First-principles data

formula, case, functional, centre-to-ligand Sc–H distance [angstrom], centre-to-ligand Sc–O distance [angstrom], H–Sc–O angle [deg], O-Sc-O bond angle [deg]
gaseous ScH(OMe)2, name: hydridodimethoxoscandium, ωB97X-D3(BJ), 1.855, 1.860, 118, 124